{"formula": "monoclinic (P21/c) Hf0.5Zr0.5O2 with La on 3.12% of the cation sites and H on 1.56% of the anion sites", "case": "stress-free, one quasi-random Zr16Hf15LaO63H cell", "xc": "HSE06", "mean static permittivity (at fixed strain)": 18.5, "lowest principal static permittivity (at fixed strain)": 15.6, "middle principal static permittivity (at fixed strain)": 19.1, "highest principal static permittivity (at fixed strain)": 20.7}
{"formula": "InAlP2", "sg": "P-4m2", "case": "Be on Al's site", "xc": "r2SCAN", "distance from the Be atom to its nearest neighbour, P (charge 0) [Å]": 2.23, "displacement of the Be atom from the lattice site (charge 0) [Å]": 0.01}
{"formula": "OsAl", "sg": "Pm-3m, No. 221", "case": "Rh substituting for Os (Rh_Os)", "xc": "optB86b-vdW on r2SCAN geometries", "remark": "not checked against measurements", "solution energy (against bulk Rh and bulk Os) [eV]": -1.38}
{"formula": "interfacial V in the Cu(111)/Ta-TaN(0001) coincidence interface (Ta-terminated TaN, WC structure type)", "case": "one solute atom per 0.66 nm², with TaN strained -0.6% and -0.6% to fit a 4:3 surface-cell match at 30° rotation", "xc": "r2SCAN", "remark": "this method missed its lab check; an idealized interface, with no sites tried inside the TaN; the host has moments that may be an artifact; the conductor would break within itself first", "Rice-Wang change in the work of separation per solute atom (negative if embrittling) (solute on the TaN fracture surface) [eV]": -0.12, "change in the work of separation per area (solute on the TaN fracture surface) [J/m²]": -0.03}
{"formula": "monoclinic HfO2", "sg": "P21/c", "case": "Al on Hf's site next to S on O's site, charge 0, spin 1/2, on the O site with 3 Hf at a mean 2.08 Å, about C1 symmetry, nucleus: Hf with 6 O at 2.04 to 2.24 Å and 1 S at 2.71 Å, 2.71 Å from the atom with the most spin", "xc": "DD-PBE0 on HSE06 geometries", "remark": "this charge is never the stable one; the isotropic part lacks core polarization", "isotropic ¹⁷⁷Hf hyperfine coupling a [MHz]": 38.1, "axial ¹⁷⁷Hf hyperfine coupling b (A∥ = a + 2b) [MHz]": 7.80}
{"formula": "gaseous HfCl(NMe2)", "case": "name: chloro(dimethylamido)hafnium", "xc": "G0W0@ωB97X-D3(BJ)//ωB97X-D3(BJ)", "remark": "not checked against measurements; the spin-orbit correction may lower a closed shell slightly too much", "binding energy of occupied level 7 (counted from the highest, with levels of like energy grouped) [eV]": 13.7, "binding energy of occupied level 8 (counted from the highest, with levels of like energy grouped) [eV]": 14.5, "binding energy of occupied level 9 (counted from the highest, with levels of like energy grouped) [eV]": 15.7, "binding energy of occupied level 10 (counted from the highest, with levels of like energy grouped) [eV]": 16.2, "binding energy of occupied level 11 (counted from the highest, with levels of like energy grouped) [eV]": 20.5, "binding energy of occupied level 12 (counted from the highest, with levels of like energy grouped) [eV]": 23.4}
{"formula": "InGaZnO4", "sg": "P2/m, No. 10", "case": "Sn substituting for Ga adjacent to an In monovacancy (Sn_Ga–V_In), ordered cation arrangement, at the In site with 6 O nearest neighbours, mean distance 2.19 Å, net magnetization 2 μB in charge state 0 and 1 μB in charge state -1", "xc": "HISS", "remark": "one charge is never the lowest (negative U); the same atoms are lower as another defect; from an extrapolated curve; such barriers missed their lab check, and real ones can be far lower", "classical capture barrier from the configuration-coordinate curves (electron capture at charge 0) [eV]": 0.20, "classical capture barrier from the configuration-coordinate curves (hole capture at charge -1) [eV]": 0.03}
{"formula": "CaF2", "sg": "Fm-3m, No. 225", "case": "Au substituting for Ca (Au_Ca)", "xc": "HSE06", "distance from the Au atom to its nearest neighbour, F (charge 0) [Å]": 2.18, "displacement of the Au atom from the lattice site (charge 0) [Å]": 0.00, "distance from the Au atom to its nearest neighbour, F (charge -3) [Å]": 2.82, "displacement of the Au atom from the lattice site (charge -3) [Å]": 1.18}
{"formula": "reaction Ru(EtCp)(dmpd)(g) + 38/3 O3(g) → Ru(s) + 14 CO2(g) + 10 H2O(g)", "case": "dmpd: 2,4-dimethylpentadienyl", "xc": "optB88-vdW//rev-vdW-DF2", "remark": "this method missed its lab check, putting depositions too far uphill", "electronic reaction energy [eV]": -95.78, "reaction free energy with each gas at 1 bar (200 °C) [eV]": -102.21, "reaction free energy with each gas at 1 bar (300 °C) [eV]": -103.66, "reaction free energy with each gas at 1 bar (400 °C) [eV]": -105.08}
{"formula": "T-phase (P42/nmc) Hf0.5Zr0.5O2 (112) film with 7 layers of metal ions and vacuum on both sides", "case": "bare slab with cations ordered in alternating Hf and Zr planes, Miller indices for a 3.6 × 3.6 × 5.2 Å cell", "xc": "r2SCAN+rVV10", "remark": "not checked against measurements; it may have no barrier to the lower form; only metastable", "mean cation Bader charge in cation layer 7 (counted from the face with the higher vacuum level) [e]": 2.59}
{"formula": "reaction AlH(CH3)2* → AlH(CH3)* + CH3* on Al/Ni-terminated NiAl(110) precovered with 3.0 Me-amd per nm²", "case": "1.64 nm² cell, Me-amd: N,N'-dimethylacetamidinate", "xc": "r2SCAN+rVV10//rev-vdW-DF2", "remark": "this method puts whole depositions too far uphill", "reaction energy (each species adsorbed separately) [eV]": -0.48}
{"formula": "TaCp(NH) adsorbed on N-terminated ε-TaN(10-11)", "xc": "rev-vdW-DF2", "Ta-N bond length within the adsorbate [Å]": 2.25}